First-principles data

## K2WBr3Cl3 (Fmm2)
DFT-PBE results
remark: doubtful: the cell and its end members may not have kept one structure
mixing energy relative to K2WCl6 and K2WBr6 in the Fm-3m structure: 2.608 meV atom⁻¹

## WK2Br5Cl (No. 107)
DFT-PBE results
remark: doubtful: the cell and its end members may not have kept one structure
mixing energy relative to K2WCl6 and K2WBr6 in the Fm-3m structure: 1.719 meV atom⁻¹